First-principles data

| formula | symmetry | system | method | remark | result |
|---|---|---|---|---|---|
| hydroxylated (101) face of α-cristobalite SiO₂ with 4.9 OH nm⁻² present as single silanols | - | band of the Si-O stretch of O bonded to Hf and Si (mixed with the Hf-O stretch of O bonded to Hf and Si; one mode per cell) at the reacting site before the step O-Hf(NEtMe)(OH)2* + H2O → O-Hf(OH)3* + HNEtMe (earlier: Hf(NEtMe)4 binds at O-H and loses NEtMe as HNEtMe, then H2O replaces the grafted group's NEtMe with OH, releasing HNEtMe (twice)), 1.6 nm² cell | PBEsol | such values missed their lab check in r2SCAN+rVV10 | ν̃_harm 1027 cm^-1 |
| the aqueous cleavage of the Ge-O bond of Ge(OH)F2-OSiH3 (a cluster model of SiGe's oxide) by HF with H3O⁺ | - | 3 further explicit waters, etchant at 1 mol/L, its parts already together, associative path | ωB97M-V/C-PCM//B3LYP-D4 | this method missed its lab check | relative Gibbs energy of the post-reaction complex (25 °C, separated reactants as zero) -16.8 kJ mol⁻¹ |
| clean Pd(111) surface | - | C atom (bonded to 3 H and N; one of 2 alike) of intact adsorbed SiMe3(NMe2), coverage 0.95 per nm² | r2SCAN ΔSCF on r2SCAN+rVV10 geometries | not checked against measurements | core-level C 1s binding-energy shift (relative to C bonded to 3 H and N in gaseous SiMe3(NMe2), after adding the adsorbate-free surface's work function) -0.73 eV; initial-state C 1s CLS (ref.: C bonded to 3 H and N in gas-phase DMATMS, work function Φ of the adsorbate-free surface added) 1.72 eV; ΔBE_final(C 1s) (screening term, vs C bonded to 3 H and N in gas-phase Me3SiNMe2, adsorbate-free surface WF added) -2.45 eV |
| hexagonal La₂O₃ | P-3m1 | Y_La–Y_La center, in its lowest form at each charge | DD-r2SCAN | its two charges lie on unlike sites or axes; not checked against measurements | transition level ε(+1/0) measured from the VBM 0.99 eV; pressure coefficient of ε(+1/0) − EV -19 meV/GPa; pressure derivative of the (+1/0) level depth below the conduction-band minimum 22 meV/GPa |
| Si | Fd-3m | ordered alloy with Te on 1 of 16 Si sites, neutral Si15Te cell of symmetry R3m, in shear on (111) along [11-2], other stresses relaxed | HSE06 on r2SCAN geometries | not checked against measurements; a rough estimate, from a coarse k-mesh; another distortion may set in much earlier; the structure may change to another form before the highest stress; the cell distorts with no load, and only one orientation of that was followed; a metastable form, as the cell has a lower one with no load; earlier instabilities weren't tested | ideal shear strength (estimated at the r2SCAN peak strain) 7.84 GPa |
| amorphous In-Ga oxide (In:Ga = 3:1) | - | In atom (bonded to 6 O at 2.07 to 2.50 Å), defect-free, quenched sample 7 | r2SCAN with semicore states | such values missed their lab check, which had only other elements; a learned potential made the glass | ¹¹⁵In C_Q 278 MHz |
| Ni at the Σ3 (111)[1-10] symmetric tilt grain boundary in fcc Al | - | one solute atom per 0.83 nm² | RPBE | only its sign in r2SCAN was checked against measurements; may depend on the cell's size | change in Griffith work of interfacial separation per solute atom (Rice-Wang, negative if embrittling), solute at the energetically preferred site on either fracture surface 0.02 eV |
| aqueous half-reaction [VOF(H2O)4]⁺ + e⁻ ⇌ [VF(OH)2(H2O)3] | - | - | ωB97M-V/SMD//B3LYP-D4 with no outer waters and a literature proton hydration energy | this method missed its lab check; the method's mean absolute error on like measurements is 0.49 V | standard reduction potential E° versus the standard hydrogen electrode 0.36 V |
| MoF₅ on F-precovered Mo(110) (10.7 F/nm²) | - | 1.12 nm² cell | optB88-vdW//rev-vdW-DF2 | the same calculation in rev-vdW-DF2 missed its lab check on clean surfaces; the layer rearranges into a higher form than its reference, and a lower one may exist; an adsorbed state may be short-lived; it may split as it lands; the layer has a lower arrangement that the search missed | energy of adsorption (negative = exothermic) -2.59 eV; E_ads − E_ads(clean surface), positive if weaker 1.50 eV |
| attack of the HO₂⁻ anion on the Si-N bond of the silicon nitride model cluster Si(NHSiH₃)₂(NH₂)-NHSiH₃ in aqueous solution, cleaving it with the O-O bond of the anion preserved | - | 3 further explicit waters, etchant at 1 mol/L, associative path | r2SCAN-D4/SMD//B3LYP-D4 | this method missed its lab check | complexation free energy at 25 °C (reactant complex minus separated reactants) -0.3 kJ mol⁻¹; G(TS1) − G(separated reactants) for Si–O formation at 25 °C 36.0 kJ mol⁻¹; Gibbs free energy of the first intermediate (adduct) relative to the separated reactants at 25 °C 20.8 kJ mol⁻¹; TS2 free energy referenced to the free reactants (H-transfer step, T = 25 °C) 36.1 kJ mol⁻¹; ΔG(IM2) relative to isolated reactants (adduct, T = 25 °C) 37.7 kJ mol⁻¹; Gibbs free energy change from the isolated reactants to transition state 3 (silicon–nitrogen bond scission) at 25 °C 43.7 kJ mol⁻¹ |
| WSi₂ | I4/mmm | interstitial N diffusion | PBEsol on rescaled r2SCAN geometries | not checked against measurements | diffusion barrier in the (001) plane without zero-point correction 0.93 eV; activation energy for migration in the (001) plane including r2SCAN zero-point energy 0.90 eV |
| ZnSe | - | v_Se, net spin 1 μB at charge +1 and 0 μB at charge 0 | DD-r2SCAN | one charge is never the lowest (negative U); from an extrapolated curve; such values missed their lab check | E_rel (q = +1, from the q = 0 geometry) 1.35 eV |
| V₂AlC | P6₃/mmc | W diffusion via vacancies, on Al's site, paired with a vacancy of Al | optB86b-vdW on r2SCAN geometries | the same calculation in r2SCAN missed its lab check | activation energy of diffusion at a fixed vacancy concentration 1.35 eV |
| Ge DB with Ge_2O backbonding near the HfO₂/Ge(001) interface | - | 0.4 Å into the Ge from interface 2, the lower (001) face of Ge against HfO2, total charge 0, reaction: among the atoms of Ge• + HF, a step that breaks Ge-O, O-Hf, O-Hf, O-Hf, Hf-O, Hf-O, Hf-O, O-Hf, O-Hf, O-Hf, O-H and Hf-F and forms Ge-F and Ge-H | HSE06 | one path at one site in one model; the start was held apart, and is no minimum; may include a change elsewhere in the stack; the path dips below its start; not checked against measurements | energy of the reaction-path starting point relative to the neutral dangling bond and HF at infinite separation -0.61 eV |
| interstitial-type O defect near the boundary of non-crystalline HfO₂ on non-crystalline InGaZn₄O₇ | - | 0.3 Å into the amorphous HfO2 from interface 2, bonded to 1 O at charge +2, bonded to 1 Hf + 1 In + 1 Zn at charge -2 | HSE06 | one site in one model; includes a wider rearrangement of the stack; the defect moves or rebonds away from this site; not converged with the cell's size; this method missed its lab check | effective electron correlation energy, U_eff, of the defect in charge state -1 -0.56 eV |
| diamond (C) | - | Pd_C, net spin 3 μB at charge -1 and 2 μB at charge -2 | DD-r2SCAN | such values missed their lab check | emission bandwidth at 0 K for hole capture by a center of charge -2 0.18 eV |
| SiH₃Cl(a) → SiH₃(a) + Cl(a) on Si-terminated t-MoSi₂(112) predosed to a coverage of 16.9 F atoms/nm² | - | 1.24 nm² cell | harmonic transition-state theory on r2SCAN+rVV10//rev-vdW-DF2 | the same calculation in rev-vdW-DF2 missed its lab check on clean surfaces' barriers; the layer has a lower arrangement that the search missed; the surface itself rearranges; may include a further rebuilding of the surface | log10 of the reactive sticking probability at 300 °C, assuming no blocking by the layer -25.5 |
| hydroxylated anatase TiO₂(001) at a terminal OH coverage of 4.7 nm⁻² | - | surface Ti atom (bonded to 5 O, and to O of the adsorbate; 1.6 Å below the adsorbate-free surface's top heavy atom) beside intact adsorbed O3, coverage 0.78 per nm² | r2SCAN on r2SCAN+rVV10 geometries | the real surface's full reconstruction is left out | ground-state q_Bader(Ti) 2.31 e; Bader atomic charge q(Ti) in the core-hole final state, hole charge counted 2.11 e |
| one scandium atom incorporated substitutionally on the tantalum sublattice 3.3 Å beneath the epsilon-TaN(10-11) surface terminated by nitrogen | - | - | rev-vdW-DF2 | - | height of Sc relative to the top atomic plane of the clean surface -3.31 angstrom; displacement Δr of Sc from its nominal lattice site 0.01 angstrom; Sc–N nearest-neighbour distance 2.09 angstrom; Sc–Ta nearest-neighbour distance 2.91 angstrom; AIM atomic charge q_Sc 1.48 e; maximum displacement of the host atoms 0.08 angstrom |
| Si–N bond cleavage in the silicon oxynitride cluster model Si(OSiH₃)₂(NH₂)-NHSiH₃ by H₂F₃⁻ in aqueous solution | - | 3 further explicit waters, etchant at 1 mol/L, associative path | PBE0-D3(BJ)/SMD//B3LYP-D4 | this method missed its lab check | free energy of the Si–N bond-breaking transition state TS4 relative to the isolated reactants at 25 °C -20.5 kJ mol⁻¹; relative Gibbs energy of the post-reaction complex (25 °C, separated reactants as zero) -82.2 kJ mol⁻¹ |
| CdTe | - | Ti_Cd, net spin 1 μB at charge +1 and 2 μB at charge 0 | HISS | such values missed their lab check | vertical PL energy, conduction band electron captured by the defect at q = +1 0.96 eV; vertical absorption energy for exciting an electron from the defect at charge 0 to the conduction band 1.57 eV; photon energy of vertical emission on hole capture at charge 0, if radiative 0.28 eV; vertical photoionization energy for hole emission from charge state +1 0.89 eV |
| a free-standing (001) film of 6 cation layers cut from monoclinic (P21/c) Hf0.5Zr0.5O2 | - | Hf and Zr in alternate planes, 2×1 cell, bare, doped with 1 Mg for Hf and 1 O vacancy per 53 Å² cell, dopants in the second cation layer at the face with the lower vacuum level before doping | r2SCAN+rVV10 | not checked against measurements | mean effective co-ordination number of magnesium 4.7; average length of the bonds formed by magnesium 2.006 angstrom; average Bader charge of Mg 1.68 e; shortest Mg–vacancy distance d(Mg–V_O) 2.89 angstrom; average change in bond vectors far from the dopants 0.05 angstrom |
| non-crystalline In₂O₃ | - | H atom (of a hydroxyl; nearest O at 0.978 and 2.55 Å; its O has In at 2.16 Å (which has 6 O), In at 2.19 Å (5 O), In at 2.63 Å (6 O); H at 1.60 Å) at two interstitial H from a split H2 (charge 0; as one H on metal and a hydroxyl; the metals nearest to either H are In at 1.9 Å, In at 2.1 Å, In at 2.6 Å, In at 2.6 Å and In at 3.1 Å) | LAK on r2SCAN geometries | such values missed their lab check, which had only other elements; a learned potential made the glass; includes a lasting rearrangement of the glass | electric quadrupole coupling constant C_Q of the ²H nucleus 0.258 MHz; asymmetry ηQ of the quadrupole coupling tensor 0.05 |
| Rh_i in amorphous Ta₂O₅ | - | Fermi level at mid-gap | DD-PBE0 on r2SCAN geometries | not checked against measurements; a learned potential made the glass | q of the most stable charge state 3 e |